Calculated properties

## Ba₁₃Sn₈Si₆As₂₂ [I4̄2m], C_As defect, at (x, y, z) = (0.19, 0, 0.5), Wyckoff 8g
DD-RSH-CAM results
remark: further charges may be stable
(0/-) defect level above the top of the valence band: 0.23 eV
(0/-) defect level below the bottom of the conduction band: 0.95 eV

## K2NaAlP2 [Ibam], neutral P vacancy, P-rich
r²SCAN+rVV10 results
unrelaxed formation energy E_f: 4.13 eV
change in total magnetic moment: 1 μ_B

## Sc₆As₂S [C2/m]
r2SCAN meta-GGA results
mean atomic volume: 20.3 A^3/atom

## AuAlSe₂ [Ibam], Mg_Al defect
HSE06 hybrid DFT results
(0/-) defect level above the top of the valence band: 0.07 eV
(0/-) defect level below the bottom of the conduction band: 1.97 eV

## SrMgP₃O₂N₅ [P2₁/c], V_Mg defect, in the growth regime where the defect forms most readily
r²SCAN with HSE06 band edges results
remark: further charges may be stable
E_form at the VBM (q = +2): 5.83 eV
E_form at the VBM (q = -1): 5.49 eV
E_form at the VBM (q = -2): 7.04 eV

## K2SrP4O12 [I-4], (100) surface, ending in O over half a plane of O, P, 3 O, P and O, from the bulk band edges
HSE06 hybrid DFT results
E_vac − E_CBM: 2.76 eV

## PtS₂ [R3̄m], Cl_S defect
r²SCAN+rVV10 with HSE06 band edges results
zero-phonon line for hole capture in charge state 0: 1.12 eV
E_rel (h⁺ capture at q = 0): 0.41 eV
mean energy of the phonons coupled to hole capture by a centre of charge 0: 27 meV
Huang–Rhys factor (lower bound) for hole capture in the 0 charge state: 15.0
classical energy barrier for hole capture by multiphonon emission at charge 0: 0.31 eV
peak photon energy emitted if hole capture by the 0 charge state is radiative: 0.71 eV

## Mg2SnO4 [P4122], (100) surface, ending in half a plane of O over half a plane of Mg, half a plane of O and MgSn
r2SCAN meta-GGA results
energy of occupied surface states above the valence band maximum: 1.24 eV
unoccupied surface-state depth (Ec − Ess): 0.46 eV
scalar surface stress ½ Tr f (positive if tensile): 0.3 N/m

## 4H-SiC [P63mc], Cl on C's site next to interstitial N
r2SCAN meta-GGA results
remark: N_i can rearrange into a lower defect
binding energy Eb (positive if bound) for Cl_C (q = +1) + Nᵢ (q = -1) -> (Cl_C–Nᵢ) (q = 0): 2.63 eV
binding energy Eb (positive if bound) for Cl_C (q = 0) + Nᵢ (q = -1) -> (Cl_C–Nᵢ) (q = -1): 2.13 eV

## Ni₂MnGa (100) [Fm3̄m], MnGa termination above 2 Ni and, on the other side, 2 Ni termination above MnGa
r2SCAN meta-GGA results
surface energy averaged over both terminations: 2.12 J/m²
mean tensile surface stress averaged over in-plane directions: 3.1 N/m

## Cu₂CdSiTeS₃ (110) [Cm], half a layer of Cd termination above Te, from the bulk band edges
HSE06 hybrid DFT results
ionisation energy: 5.05 eV

## MgHfZrPd (101) [P4mm], Pd termination above Mg and, on the other side, Hf termination above Zr
r2SCAN meta-GGA results
surface energy averaged over both terminations: 1.81 J/m²
mean tensile surface stress averaged over in-plane directions: 1.4 N/m

## Cu₂HgSiTe₃S [Cm], V_Cu defect, in the growth regime where the defect forms most readily
r²SCAN+rVV10 with HSE06 band edges results
E_form at the VBM (q = 0): 0.48 eV
E_form at the VBM (q = -1): 0.50 eV

## Zn2GeSiN4 [I-4], C on N's site
DD-RSH-CAM results
(3+/2+) defect level above the top of the valence band: 0.31 eV
(3+/2+) defect level below the bottom of the conduction band: 4.27 eV
(0/-) defect level above the top of the valence band: 2.20 eV
(0/-) defect level below the bottom of the conduction band: 2.38 eV

## In₂Te₂Se (010) [Cc], TeSe termination above In, from the bulk band edges
HSE06 hybrid DFT results
ionisation energy: 5.68 eV

## C-type Sc₂O₃, Mgᵢ defect, in the growth regime where the defect forms most readily
r²SCAN with HSE06 band edges results
remark: further charges may be stable
defect formation energy E^f for a mid-gap Fermi level: -0.07 eV